First-principles data

tetragonal Ta$_{3}$W$_{2}$ (I4/mmm) | GGA-PBEsol | total magnetic moment per atom: 0.0 μB per atom
Ba24GeNb15O64 (R3m) | r²SCAN (remark: the magnetic order is undecided) | total magnetic moment per atom: 0.0 μB per atom
hexagonal Mg$_{3}$Ir (P6$_{3}$/mmc) | r²SCAN | total magnetic moment per atom: 0.0 μB per atom
orthorhombic ordered CsSe$_{0.5}$S$_{0.5}$ (Imm2) | r²SCAN | total magnetic moment per atom: 0.0 μB per atom
tetragonal HfVSi (P4/nmm) | r²SCAN | total magnetic moment per atom: 0.0 μB per atom
orthorhombic Hf$_{5}$Sn$_{2}$ (Cmcm) | r²SCAN | total magnetic moment per atom: 0.0 μB per atom
Ti12Ga3Ge (Pmmm) | r²SCAN (remark: the magnetic order is undecided) | total magnetic moment per atom: 0.1 μB per atom
Sr16Mn7Mo8AsO48 (P1) | r2SCAN+U | total magnetic moment per atom: 0.0 μB per atom